Simulation summary

orthorhombic Cd5S2Te3 (Imm2, No. 44), neutral vacant Te site (site 1 of 2), 30-atom simulation cell, with respect to the elemental phases by AM05 (remark: doubtful: it includes the strain energy of another functional's geometry) -> E_f 2.50 eV
triclinic Au3Cu7Ga4 (P-1, No. 2), neutral Au-on-Ga antisite defect (next to 4 Au and 6 Cu), 28-atom simulation cell, with respect to the elemental phases by HSE06 hybrid DFT (remark: doubtful: it includes the strain energy of another functional's geometry) -> E_f 0.30 eV